First-principles data

When the reaction O-Zr(NEtMe)3* + O3 → O-Zr(NEtMe)2(NMeCHMe-OOOH)* (oxidant's insertion; following O-H* + Zr(NEtMe)4 → O-Zr(NEtMe)3* + HNEtMe; the grafted Zr is bonded to one O and one OH of the surface) on hydroxylated (101) surface of α-cristobalite SiO₂, 4.9 OH nm⁻², all single silanols (slab model with a 1.63 nm² lateral cell) is calculated with RPBE//r²SCAN+rVV10 (remark: not checked against measurements; a higher saddle may lie on the way; a spin crossing wasn't calculated; an electron probably moves on adsorption; its electronic state is in doubt; one determinant describes ozone poorly; the surface has already gained unpaired spins), the activation barrier (largest rise from a minimum to a saddle) is 0.22 eV.